Computed values

Task: estimate the r²SCAN+rVV10 result for the etch step (*Si)2(*SiH)SiH + F2(g) → (*Si)2SiHF + *SiHF (F2 breaking the Si-Si dimer bond; doped with As; As in place of a subsurface Si, two bonds from the site) on Si(100)-(2×1), with one H on each dimer atom (1.18 nm² cell) (remark: a state is metallic, and so sensitive to the k-mesh; for very heavy doping, and the dopant's effect is uncertain by about 0.1 eV).
Answer: ZPE correction to ΔE_rxn (product relative to separated reactants) 0.09 eV

Q: What does r²SCAN+rVV10 give for the reaction GeH4 → GeH3* + H* (dissociative adsorption) on clean Pt(111) (1.07 nm² slab cell) (remark: its electronic state is in doubt; other bonds change too)?
A: The ZPE(product) − ZPE(separated reactants) is -0.07 eV.

Task: estimate the r²SCAN+rVV10 result for the etch step (*Si)GeF3 + *Ge-F → *Si + *Ge + GeF4(g) (GeF4 leaving, with a neighbour's F; once the site has reacted with 2 F2) on F-terminated Si0.5Ge0.5(100)-(2×1) with one F per dimer atom (at the Ge that starts bonded to F at 1.70, F at 1.76, F at 1.76, F at 2.27 and Si at 2.37 Å, whose 2.37 Å bond breaks, 1.22 nm² cell) (remark: may include the relief of strain in an etched pit; one random arrangement of the alloy).
Answer: ZPE correction to ΔE to the separated products -0.05 eV

Task: estimate the r²SCAN+rVV10 result for the etch step (*N)SiF3 + HF(g) + HF(g) → *NH + HF(g) + SiF4(g) (HF breaking the last Si-N back bond, with a second HF as the proton's relay; once the site has reacted with 2 HF) on amorphous Si3N4 with 4.3 NH2 and 4.3 NH per nm² (four-coordinate silicon site, initial bond distances 1.58, 1.58 and 1.58 Å to fluorine and 1.67 Å to nitrogen, 1.16 nm² cell) (remark: its edge-sharing tetrahedra may be unusually reactive; one patch of a glass that a learned potential made; one site of one small amorphous model; the surface is metastable, as it has a lower form).
Answer: zero-point correction to ΔEr, non-interacting reactants to non-interacting products 0.08 eV

Q: What does r²SCAN+rVV10 give for the etch step ClF3(g) → Cl (on 1 P) + F (on 1 Ga and 1 P) + 2 F (each on 1 Ga), with the surface's Ga-P parted (ClF3 breaking its Cl-F bond) on bare GaP(110) (1.25 nm² cell)?
A: The ZPVE correction to ΔE_rxn (product relative to separated reactants) is 0.00 eV.

Q: What does r²SCAN+rVV10 give for the reaction Hf-O + HBr → Hf-Br + H-O of one molecule with one Hf-O bond in amorphous Hf2Si2O5N2 (at one 2.05 Å bond picked for a low transition state, with the attacked Hf bonded to 4 O and 1 N, and the leaving O to 1 Si and 1 Hf at an angle of 139° to the bond) (remark: a learned potential made the glass; other bonds change too; the molecule splits at another bond first; the attacked bond doesn't fully break)?
A: The ZPE-corrected minus uncorrected reaction energy (both measured from the free gas and the empty glass) is 0.15 eV.

Q: What does r²SCAN+rVV10 give for the reaction Si-O + NH3 → Si-NH2 + H-O of one molecule with one Si-O bond in CaMgSi2O6 in non-crystalline form (at one 1.62 Å bond picked for a low transition state, with the attacked Si bonded to 4 O, and the leaving O to 1 Si, 2 Mg and 1 Ca at angles of 77°, 96° and 147° to the bond) (remark: a learned potential made the glass; other bonds change too; the attacked bond doesn't fully break)?
A: The ZPE-corrected minus uncorrected reaction energy (both measured from the free gas and the empty glass) is 0.14 eV.

Task: estimate the r²SCAN+rVV10 result for the ligand transfer F* + AlCl(CH3)2 → Cl* + AlF(CH3)2, which hands Cl to a top Al atom (originally bonded to 6 F; already with 2 Cl in place of as many F) on α-AlF3(01-12), six-coordinated site (lateral cell area of 1.92 nm²) (remark: the ligand ends on another atom).
Answer: zero-point correction to ΔEr, non-interacting reactants to non-interacting products 0.00 eV

Task: estimate the r²SCAN+rVV10 result for the etch step XeF2(g) → F (on 1 Si) + XeF (on 1 C) (XeF2 breaking its Xe-F bond) on bare 4H-SiC(11-20) surface (lateral cell area of 1.07 nm²).
Answer: ZPVE correction to ΔE_rxn (product relative to separated reactants) 0.04 eV

Task: estimate the r²SCAN+rVV10 result for the reaction Si2H6(g) → SiH3* + SiH3* (dissociative adsorption; SiH3 goes to the In atom and SiH3 to the As atom) at a threefold atom at the trench's edge and the dimer atom that it bears (bare In and bare As) on clean β2(2×4) reconstruction of InAs(001) (2.96 nm² slab cell) (remark: the path's product lies well above the lowest).
Answer: ZPE(product) − ZPE(separated reactants) -0.02 eV

Task: estimate the r²SCAN+rVV10 result for the reaction P-O + CH3OH → P-OCH3 + H-O of one molecule with one P-O bond in phosphosilicate glass (P/Si molar ratio 0.125, simulated as Si32P4O74) (attack on P in one PO4 unit, breaking a representative 1.56 Å bond to the O that bridges 1 P and 1 Si at 124°) (remark: the glass is a bond-switching model; the search may have missed a lower form).
Answer: ZPE-corrected minus uncorrected reaction energy (both measured from the free gas and the empty glass) 0.06 eV

Q: What does r²SCAN+rVV10 give for the etch step (*Ge)GeF3 + HF(g) + H2O(g) → *GeH + GeF4(g) + H2O(g) (HF breaking the last Ge-Ge back bond, with H2O as the proton's relay; once the site has reacted with 2 HF) on slab of Ge(111) whose top-layer atoms are each capped with one H (periodic slab with a lateral area of 1.25 nm²) (remark: may include the relief of strain in an etched pit; other bonds change too; the product probably lies well above its usual form)?
A: The ZPVE term in ΔEr (sep. reactants → sep. products) is -0.03 eV.

Q: What does r²SCAN+rVV10 give for the etch step (*O)3SnF + HF(g) → (*O)2SnF2···*OH (HF adding across the Sn-O back bond; Sn in place of the reacting Si atom) on α-cristobalite SiO2(101) with 4.9 single silanols per nm² (1.63 nm² cell) (remark: the product has a lower form)?
A: The ZPE correction to ΔE_rxn (product relative to separated reactants) is 0.11 eV.